{"compound": "C17H16INO2", "space_group": "P21", "method": "r2SCAN+rVV10 shifted to the HSE06 gap", "direct absorption onset at α = 1 μm⁻¹ [eV]": 3.93, "calculated energy difference ΔE (absorption onset minus band gap) [eV]": 0.15, "direct absorption onset at α = 10 μm⁻¹ [eV]": 4.39, "absorption coefficient at 589 nm from direct transitions [per μm]": 0.00, "η_max of an ideal 0.5 μm thick solar cell (direct transitions only) [%]": 0.1}
{"compound": "Sr3TeS2", "space_group": "Immm", "method": "r2SCAN+rVV10 shifted to the HSE06 gap", "na(589 nm)": 2.30, "index of refraction for b-polarized light (589 nm)": 2.29, "real part of the refractive index for E ∥ c at 589 nm": 2.30}
{"compound": "C4H7AgN2O3", "space_group": "C2221", "method": "r2SCAN+rVV10", "valence-band separation Ev1 − Ev2 [eV]": 0.00}
{"compound": "YZnGa5 intermetallic", "space_group": "P4/mmm", "method": "r2SCAN", "unscreened intraband plasma energy [eV]": 6.53, "minimum principal-axis bare plasma energy ħω_p,min [eV]": 6.28, "energy of the lowest-lying plasmon [eV]": 13.94, "quasi-static Q_LSPR (−ε1/ε2) at 633 nm": 0.98, "solar absorptivity of the opaque material [%]": 22, "light transmittance τv of a 10 nm layer [%]": 17}
{"compound": "ZnBaGeO4", "space_group": "P63", "method": "r2SCAN", "bulk modulus B [GPa]": 77}
{"compound": "C11H13FN2O5", "space_group": "P-1", "method": "r2SCAN+rVV10", "hole effective mass mh* at 8° to the [1−10] axis [m_e]": 7.3, "hole effective mass mh* at 11° to the [110] axis [m_e]": 11}
{"compound": "sodium rhodium fluoride Na2RhF5", "space_group": "Cmcm", "method": "r2SCAN", "atomic volume [Å³/atom]": 15}
{"compound": "BaAg2Zn2", "space_group": "P-1", "method": "r2SCAN", "calculated band gap [eV]": 0.0}
{"compound": "Ca4Pd7Au6 intermetallic", "space_group": "Im-3m", "method": "r2SCAN", "density of electronic states at εF [per eV per atom]": 0.26}
{"compound": "Ba2MgPtAu intermetallic", "space_group": "P4/nmm", "method": "r2SCAN", "reflectance at 450 nm [%]": 43, "reflectance at 550 nm [%]": 46, "reflectance at 633 nm [%]": 43, "reflectance at 650 nm [%]": 44}
{"compound": "strontium scandium indium chloride SrScInCl6", "space_group": "P-31c", "method": "r2SCAN + spin-orbit coupling", "VB spin splitting [meV]": 0.00, "valence-band spin-splitting strength αv [eV Å]": 0.00, "energy separation of the spin-split conduction bands [meV]": 0.00, "conduction band spin splitting parameter αc [eV Å]": 0.00}
{"compound": "protactinium phosphide Pa3P4", "space_group": "I-43d", "method": "r2SCAN", "ε2 at 3 eV excluding the intraband (Drude) term": 15, "ε2 at 5 eV excluding the intraband (Drude) term": 11}
{"compound": "B33 NiZr", "space_group": "Cmcm", "method": "r2SCAN", "ε2 at 3 eV excluding the intraband (Drude) term": 18, "ε2 at 5 eV excluding the intraband (Drude) term": 9.6}
{"compound": "Sc4Sb2PSe", "space_group": "P2/m", "method": "r2SCAN", "average QTAIM charge of Sc [e]": 1.62, "average QTAIM charge of Sb [e]": -1.56, "average QTAIM charge of P [e]": -1.89, "average QTAIM charge of Se [e]": -1.47}
{"compound": "YPd2Al5 intermetallic", "space_group": "Immm", "method": "r2SCAN", "remark": "metallic, and in good metals electrons carry most of the heat", "bulk modulus divided by modulus of rigidity": 2.11, "longitudinal sound velocity vL [km/s]": 5.89, "transverse sound velocity [km/s]": 3.17, "average acoustic velocity [km/s]": 3.54, "θ_Debye [K]": 405, "minimum lattice thermal conductivity [W/(m·K)]": 1.0}
{"compound": "KNa2Ag3Cl6", "space_group": "C2/m", "method": "r2SCAN+rVV10", "energy above the convex hull [meV per atom]": 30, "cohesive energy per atom [eV/atom]": 3.12, "theoretical density [g/cm³]": 3.82}
{"compound": "Ba3SiO5", "space_group": "P-43m", "method": "r2SCAN", "mean Bader atomic volume of barium [Å3]": 25.3, "mean Bader atomic volume of silicon [Å3]": 2.9, "mean Bader atomic volume of oxygen [Å3]": 17.3}
{"compound": "platinum silicide PtSi", "space_group": "R-3m", "method": "r2SCAN", "hyperbolic bandwidth [eV]": 0.00, "mean imaginary part of the interband dielectric function from 800 to 2500 nm": 20}
{"compound": "C16H16BrNO5", "space_group": "P21", "method": "r2SCAN+rVV10", "electron effective mass along the b axis [m_e]": 13, "me* (6° from a*) [m_e]": 14}
{"compound": "InSe2", "space_group": "C2/m", "method": "GW (G0W0@r2SCAN)", "calculated minimum direct energy gap [eV]": 1.37, "QP renormalization factor Z_VBM": 0.75, "Z(CBM)": 0.78, "calculated SOC-corrected band gap [eV]": 1.02, "calculated Eg^dir (with SOC) [eV]": 1.37}
{"compound": "Ba6PS2At3", "space_group": "C2/m", "method": "r2SCAN+rVV10", "ρλ product along the least favorable axis [×10⁻¹⁶ Ω m²]": 58.5}
{"compound": "potassium lithium indium fluoride KLiInF5", "space_group": "C2/c", "method": "r2SCAN + spin-orbit coupling", "r2SCAN+SOC band gap [eV]": 6.08}
{"compound": "terbium dysprosium copper oxide TbDyCu2O4", "space_group": "P-3m1", "method": "r2SCAN", "me* (DOS) [m_e]": 1.8, "effective density of states for electrons at room temperature [cm⁻³]": 6.1e+19, "energy distance from the lowest conduction band to the next [eV]": 0.52, "mh* [m_e]": 3.4, "mh* (DOS) [m_e]": 14, "Nv at room temperature [cm⁻³]": 1.3e+21}
{"compound": "lithium barium plutonium sulfide LiBaPuS3", "space_group": "P21/m", "method": "r2SCAN+rVV10", "local magnetic moment on Pu [Bohr magnetons]": 4.71}